trigonal AlAsGaN (No. 156), (11-20) face, film thickness 3.6 Å by GGA-PBEsol => electron affinity (EA) 3.26 eV
monoclinic disilver carbonate (No. 11), (001) face, film thickness 14.8 Å by HSE06@PBE => ionization potential (IP) 7.31 eV